Calculated properties

* Cu₂SeBr (R3m): MACE-MPA-0 (machine-learned potential) heat of formation -0.28 eV/atom
* Sc₃RuIr₂P₃ (Amm2): GGA-PBE (remark: doubtful: it includes the strain energy of another functional's geometry) heat of formation -1.19 eV/atom
* gamma-GaSe: r²SCAN+D3(BJ) (remark: doubtful: it includes the strain energy of another functional's geometry) heat of formation -0.68 eV/atom [experiment: GaSe (phase not stated): formation enthalpy = -161.2 kJ/mol]
* W₂MoSi₆ (C222): optB88-vdW (remark: doubtful: it includes the strain energy of another functional's geometry) heat of formation -0.17 eV/atom
* LaLuZr₂O₇ (Imma): GGA-PBE (remark: doubtful: it includes the strain energy of another functional's geometry) heat of formation -3.45 eV/atom
* CsCl-type CsI (Pm3̄m): GGA-PBEsol (remark: doubtful: it includes the strain energy of another functional's geometry) heat of formation -1.69 eV/atom [experiment: formation enthalpy = -346.4 kJ/mol (cubic, 298 K)]
* PdAuIn₈ (C222): MACE-MPA-0 (machine-learned potential) heat of formation -0.17 eV/atom
* HfVO₄ (Pmc2₁): GGA-PBEsol (remark: doubtful) heat of formation -2.90 eV/atom
* Al₂O₃ (R3̄): DFT-LDA (remark: doubtful: it includes the strain energy of another functional's geometry) heat of formation -3.39 eV/atom [experiment: Al2O3 (phase not stated): formation enthalpy = -1676 kJ/mol (298.15 K)]
* Ta₄Co₈Al₃Ag (I4/mmm): GGA-PBE heat of formation -0.25 eV/atom
* W₂MoS₅Se (Cm): PBE+D3(BJ) heat of formation -0.92 eV/atom
* Mg₄AgAu₃ (Im3̄m): GGA-PBEsol heat of formation -0.52 eV/atom
* AlNbAs₂Br₂ (Pm), freestanding sheet, 1 layer: MS2 (remark: doubtful: it includes the strain energy of another functional's geometry) heat of formation -0.42 eV/atom
* HfWN₂ (P6̄): rSCAN (remark: doubtful: it includes the strain energy of another functional's geometry) heat of formation -1.22 eV/atom
* B₆N₃SbP₂ (P31m): GGA-PBE heat of formation 0.16 eV/atom
* InB₂N₃ (Cmc2₁): PET-MAD-S 1.6 (machine-learned potential) heat of formation -0.69 eV/atom
* ZrOTe (P2₁3): MACE-MPA-0 (machine-learned potential) heat of formation -2.07 eV/atom
* In6Te3Se2S, sheet: LAK (remark: doubtful: it includes the strain energy of another functional's geometry) heat of formation -0.59 eV/atom
* ZrSnS₄ (C2/m), freestanding sheet, 1 layer: PET-MAD-S 1.6 (machine-learned potential) (remark: doubtful: it includes the strain energy of another functional's geometry) heat of formation -1.12 eV/atom
* TiPd2Ag (Pmmn): GGA-PBE heat of formation -0.41 eV/atom
* cubic perovskite KMgF₃ (Pm3̄m): DFT-LDA (remark: doubtful: it includes the strain energy of another functional's geometry) heat of formation -3.45 eV/atom
* ordered GaSbSe₀.₅S₀.₅Te₂ (Imm2): GGA-PBE (remark: doubtful: it includes the strain energy of another functional's geometry) heat of formation -0.07 eV/atom
* ordered Hf₀.₇₅Zr₀.₂₅O₂ (P1): MACE-MPA-0 (machine-learned potential) heat of formation -3.66 eV/atom
* Bi5Sb3S6Se6, sheet: PET-OMat-S (machine-learned potential) (remark: doubtful: it includes the strain energy of another functional's geometry) heat of formation -0.29 eV/atom
* Fe₂CoNi (P4/mmm): MACE-MPA-0 (machine-learned potential) heat of formation 0.00 eV/atom
* NbSiC₂ (P6₃mc): GGA-PBE heat of formation 0.09 eV/atom
* MoSn₂S₆ (R3̄), freestanding sheet, 1 layer: DFT-LDA heat of formation -0.50 eV/atom
* NbVO₅ (P2/m): GGA-PBEsol (remark: doubtful: it relaxed to a cell whose proportions differ from the given one's by over 8%) heat of formation -2.48 eV/atom
* ZnGeBr₆ (R3): PBEsol+D3 heat of formation -0.89 eV/atom
* ordered Al₁.₅In₀.₅PO₅ (P1): SevenNet-l3i5+D3(BJ) (machine-learned potential) heat of formation -2.50 eV/atom
* SrPt₂ (Fd3̄m): PET-OMat-S (machine-learned potential) heat of formation -0.87 eV/atom
* VSnS₃Se (P2₁/m): DFT-LDA (remark: doubtful: it includes the strain energy of another functional's geometry) heat of formation -0.59 eV/atom